At the ωB97M-V with measured sublimation enthalpies level, the reaction PtF6(g) + 1/2 B2H6(g) → Pt(s) + BF3(g) + 3 HF(g) (remark: this method missed its lab check) shows a reaction enthalpy at 298 K of -14.66 eV.
According to ωB97M(2) with measured sublimation enthalpies, the balanced reaction Ni(CH$_{2}$CHCH$_{2}$)$_{2}$(g) + 12 H$_{2}$O(g) ⟶ Ni(s) + 17 H$_{2}$(g) + 6 CO$_{2}$(g) (remark: the same calculation in ωB97M-V missed its lab check) has a reaction enthalpy at 298 K of 4.65 eV.